Computed values

| Formula | Symmetry | Theory | Result |
|---|---|---|---|
| Ti3Pd2In3 | P-62m | r2SCAN | Ti 3d partial density of states at the Fermi level per eV per Ti atom 0.76; Pd 4d partial density of states at the Fermi level per eV per Pd atom 0.20; In 5s partial density of states at the Fermi level per eV per In atom 0.029; In 5p partial density of states at the Fermi level per eV per In atom 0.13 |
| cubic Na₆AgBr₈ | Fm3̄m, No. 225 | r2SCAN+rVV10 | position of the reflectivity dip 570 nm; dip reflectance 4 % |
| monoclinic Ba₂SnTe₄ | P2₁/c, No. 14 | r2SCAN+rVV10 | electron band mass 0.76 m_e |
| Sr(SeH)I | P63mc | r2SCAN+rVV10 | number of electrons in occupied 1s states per H atom 0.8; centroid of the occupied H 1s PDOS (E_VBM = 0) -5.95 eV; number of electrons in occupied 4p states per Se atom 5.0; centroid of the occupied Se 4p PDOS (E_VBM = 0) -1.37 eV; number of electrons in occupied 5p states per I atom 5.7; centroid of the occupied I 5p PDOS (E_VBM = 0) -1.21 eV |